First-principles data

At the r²SCAN+rVV10 level, h-BN-like ZnS with 16.7% Ca substitution on the cation sublattice, layers constrained to be planar (zero stress, one Zn40Ca8S48 special quasirandom structure (SQS)) (remark: the same calculation in HSE06 missed its lab check) shows a computed VBM–CBM gap (counting any defect levels) of 1.94 eV. At the DFT (LDA) level, P21/c Hf0.25Zr0.75O2 with 6.25% of the cations replaced by Ca, charge-balanced by O vacancies at 3.12% site concentration (zero stress, one Zr23Hf7Ca2O62 special quasirandom structure (SQS)) (remark: not checked against measurements) shows a computed VBM–CBM gap (counting any defect levels) of 3.61 eV. At the HSE06 on r²SCAN+rVV10 geometries level, cubic rocksalt (B1) AlN with indium and yttrium substituting 16.7% and 16.7% of the cations, respectively (zero stress, one Al32In8Y8N48 special quasirandom structure (SQS)) (remark: this method missed its lab check) shows a computed VBM–CBM gap (counting any defect levels) of 3.60 eV. At the rev-vdW-DF2 with spin-orbit coupling level, α-In2Se3-structured bilayer In2S3 with cation coordination 6-4-4-6 and site sequence AcBbA BcCaB from bottom to top (+2% equibiaxial strain, bottom-up stacking notation, uppercase anions) (remark: not checked against measurements; a layer's own planes slip at some shifts, so it may keep its form only by symmetry) shows a computed VBM–CBM gap of 0.81 eV. According to HSE06 on r²SCAN+rVV10 geometries, polar orthorhombic (Pca21) HfO2 with Ho on 6.25% of the cation sites and compensating vacancies on 1.56% of the O sites (stress-free, one quasi-random Hf30Ho2O63 cell, uniform polarization reversal with oxygen crossing the cation planes, through Pbcm) (remark: 4f levels left out) has a computed VBM–CBM gap (at the transition state) of 4.78 eV. According to rev-vdW-DF2, R-type (parallel) bilayer GaSe with the stacking sequence AbbA BccB (-4% equibiaxial strain, bottom-up stacking notation, uppercase anions) (remark: not checked against measurements) has a computed VBM–CBM gap of 2.02 eV. At the HSE06 on r²SCAN+rVV10 geometries level, w-Zn0.67Mg0.33O with 2.08% S on the anion sublattice (zero stress, one Zn32Mg16O47S special quasirandom structure (SQS)) (remark: this method missed its lab check) shows a computed VBM–CBM gap (counting any defect levels) of 3.18 eV. According to HSE06 on r²SCAN+rVV10 geometries, antipolar orthorhombic Pbca Hf0.25Zr0.75O2 with a gallium cation fraction of 12.5% and a compensating oxygen-vacancy concentration of 3.12% of O sites (zero stress, one Zr21Hf7Ga4O62 special quasirandom structure (SQS)) (remark: not checked against measurements) has a computed VBM–CBM gap (counting any defect levels) of 5.35 eV. At the HSE06 on r²SCAN+rVV10 geometries level, polar orthorhombic HfO2 (No. 29) with 3.12% of the anions replaced by N and 1.56% of the O sites vacant to balance charge ((111) orientation, 0% equibiaxial strain, Hf32O61N2 simulation cell, homogeneous P reversal via Pbcm, O traversing the metal-ion planes) shows a computed VBM–CBM gap (at the transition state) of 4.15 eV. At the HSE06 on r²SCAN+rVV10 geometries level, polar o-HfO2 co-doped on the cation sublattice with Ba (3.12%) and W (3.12%) (zero stress, one Hf30BaWO64 SQS supercell, coherent switching, oxygen moving across the cation planes, Pbcm pathway) shows a computed VBM–CBM gap (at the transition state) of 3.57 eV. According to HSE06 on r²SCAN+rVV10 geometries, layered hexagonal (held flat) GaN with Sr on 12.5% of the cation sites and Sn on 12.5% of the cation sites (stress-free, one quasi-random Ga36Sr6Sn6N48 cell) (remark: this method missed its lab check) has a computed VBM–CBM gap (counting any defect levels) of 1.50 eV. According to HSE06 on r²SCAN+rVV10 geometries, the nonpolar orthorhombic Pbcn polymorph of HfO2 at an Er cation fraction of 6.25% and a compensating O-vacancy site fraction of 1.56% (epitaxially strained to the (001) plane of the polar phase at -2% biaxial strain, in its own lowest-energy orientation, single Hf30Er2O63 SQS) (remark: not checked against measurements; 4f levels left out) has a computed VBM–CBM gap (counting any defect levels) of 4.98 eV. At the HSE06 on r²SCAN+rVV10 geometries level, monoclinic (P21/c) HfO2 with Sc on 6.25% of the cation sites and V on 6.25% of the cation sites (stress-free, one quasi-random Hf28Sc2V2O64 cell) (remark: not checked against measurements) shows a computed VBM–CBM gap (counting any defect levels) of 3.12 eV. According to HSE06 on r²SCAN+rVV10 geometries, polar o-Hf0.5Zr0.5O2 with 3.12% of the cations replaced by Zn and 1.56% of the O sites left vacant as compensation ((111) epitaxial film, biaxial strain of 0%, alloy modelled by one Zr16Hf15ZnO63 SQS, spatially uniform switching via a tetragonal structure) has a computed VBM–CBM gap (at the transition state) of 5.47 eV. According to DFT-PBEsol, cubic rocksalt (B1) GaN with zinc and germanium substituting 4.17% and 4.17% of the cations, respectively (zero stress, one Ga44Zn2Ge2N48 special quasirandom structure (SQS)) (remark: the same calculation in HSE06 missed its lab check) has a computed VBM–CBM gap (counting any defect levels) of 0.23 eV. At the HSE06 on r²SCAN+rVV10 geometries level, P42/nmc tetragonal ZrO2, Tm on 18.8% of cation sites, compensating O vacancies on 4.69% of O sites (zero stress, one Zr26Tm6O61 special quasirandom structure (SQS)) (remark: not checked against measurements; nearer to cubic than to tetragonal; 4f levels left out) shows a computed VBM–CBM gap (counting any defect levels) of 5.41 eV. At the DD-PBE0 on r²SCAN+rVV10 geometries level, Pb-doped CaTiO3 perovskite (1 Pb replacing Ca per 8 f.u.) (relaxed to zero stress, space group Pm) (remark: not checked against measurements) shows a computed VBM–CBM gap of 3.07 eV. According to DFT (LDA), Pb-substituted Ruddlesden-Popper Sr4Ti3O10 (2 Pb on Sr sites per 2 f.u.) (lowest-energy configuration found, relaxed to zero stress, space group P-1) (remark: not checked against measurements) has a computed VBM–CBM gap of 1.46 eV. According to DD-PBE0 on r²SCAN+rVV10 geometries, Sn-doped BaZrO3 perovskite (4 Sn replacing Zr per 8 f.u.) (single quasirandom supercell with P42/mmc symmetry at zero stress) (remark: not checked against measurements) has a computed VBM–CBM gap of 5.01 eV. According to hybrid DFT (HSE06), P21/c HfO2 with 6.25% of the cations replaced by Ag, charge-balanced by O vacancies at 4.69% site concentration (zero stress, one Hf30Ag2O61 special quasirandom structure (SQS)) (remark: not checked against measurements) has a computed VBM–CBM gap (counting any defect levels) of 3.87 eV. According to DFT (r2SCAN), polar o-Hf0.5Zr0.5O2 co-doped on the cation sublattice with La (9.38%) and V (9.38%) (zero stress, one Hf13Zr13La3V3O64 special quasirandom structure (SQS)) (remark: not checked against measurements; the polar phase is strongly distorted) has a computed VBM–CBM gap (counting any defect levels) of 2.49 eV. According to DFT (r2SCAN), Pca2₁ ZrO2 with 3.12% Y on cation sites and 1.56% H on anion sites (zero stress, one Zr31YO63H special quasirandom structure (SQS)) (remark: not checked against measurements) has a computed VBM–CBM gap (counting any defect levels) of 4.38 eV. According to DD-PBE0 on r²SCAN+rVV10 geometries, perovskite BaZrO3 with 2 Na substituting for Ba and 1 O vacancy per 8 formula units (lowest-energy config. found, stress = 0, s.g. Pmm2) (remark: not checked against measurements) has a computed VBM–CBM gap of 4.43 eV. According to HSE06 on r²SCAN+rVV10 geometries, polar o-ZrO2 co-doped on the cation sublattice with La (6.25%) and Nb (6.25%) ((001) epitaxial film, biaxial strain of 0%, alloy modelled by one Zr28La2Nb2O64 SQS, spatially uniform switching via a tetragonal structure) has a computed VBM–CBM gap (at the transition state) of 4.85 eV.